Computed values

DFT-PBEsol run on Ga2Cd4AgCuSe8 in Pm, no. 6 finished: formation energy referenced to the Pmn21 phases of AgCd2GaSe4 and CuCd2GaSe4 = 2.662 meV atom⁻¹